| crystal | space group | case | experimental value | theory | remark | total magnetic moment per atom [μ_B/atom] |
|---|---|---|---|---|---|---|
| tetragonal MnCo4Ni3 | P-4m2, No. 115 | - | - | DFT-PBEsol | - | 1.35 |
| Cu3Au-type MnNi3 | - | - | saturation moment per atom = 1.02 μB (atomically ordered) | DFT-PBE | - | 1.18 |
| rhombohedral Mn2NiCuSb2 | R3m, No. 160 | [0001] axis strained by +1.6%, remaining dimensions unchanged | - | DFT-PBE | - | 1.46 |
| cubic MnGa | P2_13, No. 198 | - | - | DFT-PBE | - | 1.12 |
| orthorhombic MoCr3O8 | Cmmm, No. 65 | - | - | DFT-PBEsol | - | 0.66 |
| orthorhombic HfZrMo2O8 | C222, No. 21 | - | - | DFT-PBE | - | 0.29 |
| Ta2Ni2Ga | P4/mbm | - | - | DFT-PBE | - | 0.00 |
| MoVS4 | P-6m2 | -3.6% biaxial strain in the (0001) plane, other dimensions held | - | optB88-vdW | - | 0.07 |
| tetragonal Sr2HfRuO6 | P4/mmm, No. 123 | +3% (110) biaxial strain | - | DFT-PBE | - | 0.20 |
| alpha-quartz-type iron(III) phosphate | - | - | - | DFT-PBEsol | not the ground state | 0.83 |
| Cu2MnV3O8 | P31c | - | - | DFT (r2SCAN) | - | 0.57 |
| double perovskite LiLa2RuO6 | - | -1.5% (010) biaxial strain | - | vdW-DF2 | - | 0.30 |
| HfMn6Sn6 | P6/mmm | - | - | LAK | - | 1.47 |
| MgP2TiSe6 | C2 | - | - | PBE+D3(BJ) | not the ground state | 0.11 |
| RbFeMo2O8 | P-3m1 | +3% uniaxial strain along [1-100] | - | DFT (LDA) | - | 0.08 |
| TiTa2CN2 | P-6m2 | - | - | DFT-PBE | - | 0.14 |
| MnFe2Co3 | Cmmm | - | - | DFT-PBEsol | - | 2.28 |
| tetragonal K2MnCoF6 | P4/mmm, No. 123 | +1.6% axial strain in the [100] direction | - | DFT (LDA) | not the ground state | 0.77 |
| trigonal Pt2Co3AgAl6 | P-3m1, No. 164 | - | - | DFT-PBEsol | - | 0.11 |
| orthorhombic Co2BO3F | Pnma, No. 62 | - | - | DFT (r2SCAN) | - | 0.00 |
| tetragonal LiLaRu2O6 | P4/mmm, No. 123 | pressure: 20 GPa | - | hybrid DFT (HSE06) | doubtful | 0.40 |
| orthorhombic Co2PtAl | Pmmm, No. 47 | -1.6% (100) biaxial strain | - | DFT-PBEsol | - | 0.60 |
| monoclinic MnFe7 | P2/m, No. 10 | (001)-plane biaxial strain: +3%, cell clamped out of plane | - | DFT-PBE | - | 2.08 |
| rhombohedral MnV2RuO6 | R3, No. 146 | - | - | hybrid DFT (HSE06) | doubtful | 0.70 |
| trigonal CuCo | P-3m1, No. 164 | - | - | DFT-PBE | - | 0.00 |
| trigonal neodymium oxyselenide | P-3m1, No. 164 | +2% (0001) biaxial strain | - | DFT-PBE | - | 1.20 |
| MoCo | R-3m | - | - | DFT (LDA) | not the ground state | 0.09 |
| Mn3GaN | Pm-3m | -0.8% biaxial strain in the (001) plane | - | DFT-PBEsol | - | 0.56 |
| bcc iron | - | - | saturation moment per atom = 2.2 μB (bcc) | DFT-PBE | - | 2.17 |
| monoclinic LiPbFe2F9 | C2/c, No. 15 | - | - | DFT (r2SCAN) | - | 0.00 |
| Cd2MnVO6 | Cmcm | - | - | DFT (r2SCAN) | - | 0.00 |
| C15b ZrNi5 | - | -1.2% (111) biaxial strain | - | DFT-PBE | doubtful | 0.09 |